Simulation summary

Formula & Space group & Theory & abs(C$_{Q}$) for Al [MHz] & max. NQR freq. (Al) [MHz] \\
\hline
Ta6NiAl2 & P-62m & r²SCAN & 7.68 & 2.30 \\